First-principles data

| crystal | space group | functional | result |
|---|---|---|---|
| ScFe4As12 | Im-3 | r²SCAN | scandium 3d occupation number per atom 1.8; Sc 3d-band center vs. E_F (occupied states) -2.47 eV; iron 3d occupation number per atom 7.0; Fe 3d-band center vs. E_F (occupied states) -1.66 eV; arsenic 4s occupation number per atom 1.7; As 4s-band center vs. E_F (occupied states) -10.94 eV |
| Sc5Ge3C | P63/mcm | r²SCAN | scandium 3d occupation number per atom 1.8; Sc 3d-band center vs. E_F (occupied states) -2.02 eV; germanium 4s occupation number per atom 1.5; Ge 4s-band center vs. E_F (occupied states) -8.42 eV; germanium 4p occupation number per atom 3.3; Ge 4p-band center vs. E_F (occupied states) -2.25 eV |
| orthorhombic Ru5Nb2ZrB2 | #65 | r²SCAN | zirconium 4d occupation number per atom 2.8; Zr 4d-band center vs. E_F (occupied states) -2.78 eV; niobium 4d occupation number per atom 4.0; Nb 4d-band center vs. E_F (occupied states) -3.01 eV; ruthenium 4d occupation number per atom 7.2; Ru 4d-band center vs. E_F (occupied states) -3.04 eV |
| monoclinic Ni3P2 | #12 | r²SCAN | nickel 3d occupation number per atom 8.8; Ni 3d-band center vs. E_F (occupied states) -2.64 eV; phosphorus 3p occupation number per atom 3.7; P 3p-band center vs. E_F (occupied states) -5.60 eV |
| Sc2TiCo5Si2 | P4/mbm | r²SCAN | silicon 3p occupation number per atom 3.1; Si 3p-band center vs. E_F (occupied states) -4.23 eV |
| monoclinic Pd6Ni5Fe | #10 | r²SCAN | iron 3d occupation number per atom 6.4; Fe 3d-band center vs. E_F (occupied states) -3.88 eV; nickel 3d occupation number per atom 8.7; Ni 3d-band center vs. E_F (occupied states) -1.95 eV; palladium 4d occupation number per atom 9.3; Pd 4d-band center vs. E_F (occupied states) -3.32 eV |
| Nb4W3Rh | Pmmm | r²SCAN | niobium 4d occupation number per atom 4.2; Nb 4d-band center vs. E_F (occupied states) -2.56 eV; tungsten 5d occupation number per atom 5.0; W 5d-band center vs. E_F (occupied states) -2.26 eV; rhodium 4d occupation number per atom 8.2; Rh 4d-band center vs. E_F (occupied states) -3.46 eV |
| monoclinic OsBi3O7 | #4 | r²SCAN | bismuth 6s occupation number per atom 1.8; occupied Bi 6s band centre relative to the VBM -9.32 eV; bismuth 6p occupation number per atom 1.3; occupied Bi 6p band centre relative to the VBM -4.91 eV; osmium 5d occupation number per atom 5.3; occupied Os 5d band centre relative to the VBM -4.45 eV |